crystal, system, functional, remark, average Born effective charge of O along the a axis [e], average Born effective charge of O along the b axis [e], ⟨Z*_cc⟩ of O [e]
perovskite polymorph of NaTaO3, "epitaxial (111) film, 0% in-plane biaxial strain, P21/c symmetry, axes a_pc ≤ b_pc ≤ c_pc", PBEsol on r2SCAN+rVV10 geometries, not checked against measurements; functionals give different space groups, -3.13, -3.13, -3.13
"(Y, Al) co-substituted perovskite BaTiO3 (2 Y on Ba sites and 2 Al on Ti sites per 8 formula units)", "Cm (No. 8), single SQS cell at zero stress, a ≤ b ≤ c in the pseudocubic setting", PBEsol on r2SCAN+rVV10 geometries, not checked against measurements, -2.95, -2.95, -2.80
perovskite SrTiO3 with 6 Ba for Sr and 6 Hf for Ti in 8 formula units, "one quasi-random cell, stress-free, space group Cm, pseudocubic axes a ≤ b ≤ c", PBEsol on r2SCAN+rVV10 geometries, not checked against measurements, -2.92, -2.92, -2.80
"(Na, Ta) co-substituted perovskite SrTiO3 (4 Na on Sr sites and 4 Ta on Ti sites per 8 formula units)", "one special quasirandom structure, stress-free, space group P1, pseudo-cubic axes ordered a ≤ b ≤ c", PBEsol on r2SCAN+rVV10 geometries, not checked against measurements, -3.09, -3.04, -2.96